When the (110) surface of InMg2CuS4 (I-42m, tetragonal) (S-terminated, with 2 Mg beneath, from the bulk band edges) is calculated with r²SCAN, the E_vac − E_VBM is 5.37 eV.
We ran r²SCAN on the (100) surface of Al4SrO7 (Pmn2_1, orthorhombic) (terminated by a half-occupied layer of SrO, with Al beneath) and found that its E_surf is 1.50 J m⁻².
We ran r²SCAN on a dilute Ca solute in CePd2Si2 (I4/mmm) (remark: it replaces Ce) and found that its solution enthalpy at the solid solubility limit is 0.11 eV and its volume change is -1.8 Å³ per solute atom.
We ran r²SCAN on T′-type Ni2La3O6 and found that its ΔE_f is -2.78 eV per atom.
When a palladium antisite on the germanium site (Pd_Ge) in PdGeSeS2 (C2/m, monoclinic) (growth conditions giving the lowest defect formation energy) is calculated with r2SCAN+rVV10 with HSE06 band edges, the defect formation energy at mid-gap is 2.26 eV.
When the (100) surface of Ir5NiMg2B2 (P4/mbm, tetragonal) (B-terminated, with Ir beneath and, on the other side, Mg-terminated, with Ir beneath) is calculated with r²SCAN, the mean E_surf is 2.38 J m⁻² and the mean tensile surface stress τ (in-plane average) is 1.1 N/m.
We ran r²SCAN on the beryllium-carbon pair (Be_B–C_B) in c-BN and found that its lowest energy found at a separation of 3.61 Å relative to the nearest-neighbor pair (charge state 0) is 0.22 eV.
When a missing molybdenum atom (v_Mo) in MoSeS (P-6m2, hexagonal) (1d (1/3, 2/3, z) with z = 0.5) is calculated with r2SCAN+rVV10 with HSE06 band edges, the charge-state transition level (+/0) referenced to the VBM is 0.29 eV, the charge-state transition level (+/0) under the CBM is 0.70 eV, the charge-state transition level (0/-) referenced to the VBM is 0.79 eV and the charge-state transition level (0/-) under the CBM is 0.20 eV.
We ran r²SCAN on the (0001) surface of Mn5Ge3 (P63/mcm) (ending in half a plane of Mn over Mn3Ge3) and found that its E_surf is 1.11 J m⁻².
We ran r2SCAN+rVV10 on a learned potential's paths on migration of the selenium vacancy in paraguanajuatite (Bi2Se3) (ion charge: -2, path: the easiest that leads in all three directions) and found that its E_m (3D) is 1.52 eV.
When the (001) surface of clinopyroxene MgGeO3 (C2/c, monoclinic) (O-terminated, with 2 O beneath, from the bulk band edges) is calculated with r²SCAN, the CBM depth below vacuum is 3.99 eV.
We ran r²SCAN on the (010) surface of Ir3Si5 (P2_1/c, monoclinic) (terminated by a half-occupied layer of Ir2Si2, with Si, 2 Ir, Si, Si, 2 Si, 2 Ir, Si, Si, Ir, 2 Si, 2 Si, Ir, Si, Si, 2 Ir, 2 Si, Si, Si, 2 Ir, Si, Ir2Si2 and Si beneath) and found that its E_vac − E_F is 4.64 eV.
When a missing beryllium atom (v_Be) in ordered BeSnAs1.5P0.5 (C2, monoclinic) (growth conditions giving the lowest defect formation energy) is calculated with r2SCAN with HSE06 band edges (remark: further charges may be stable), the defect formation energy at the valence band maximum (q = +2) is 1.43 eV, the defect formation energy at the valence band maximum (q = +1) is 1.77 eV, the defect formation energy at the valence band maximum (q = 0) is 2.21 eV, the defect formation energy at the valence band maximum (q = -1) is 2.74 eV and the defect formation energy at the valence band maximum (q = -2) is 3.09 eV.
When a missing fluorine atom (v_F) in NbSnF7 (P2_1/m, monoclinic) (crystallographic site 2e, x/a = 0.38, y/b = 0.25, z/c = 0.42) is calculated with r2SCAN+rVV10 with HSE06 band edges (remark: By its imaginary polar vibration the perfect crystal would distort at 0 K, and these numbers are for the undistorted form), the unpaired electron count at charge +1 is 0.00, the unpaired electron count at charge 0 is 1 and the unpaired electron count at charge -1 is 0.00.
We ran r²SCAN on the (100) surface of ScCrO4 (I41/amd) (ending in O over ScCrO2) and found that its E_vac − E_F is 5.62 eV.
We ran r²SCAN on the (010) surface of SrHfO3 (Pnma) (ending in SrO over O and, on the other side, ending in O over Hf) and found that its mean E_surf is 1.32 J m⁻², its E − E_VBM of occupied surface states is 0.97 eV and its mean tensile surface stress τ (in-plane average) is 1.1 N/m.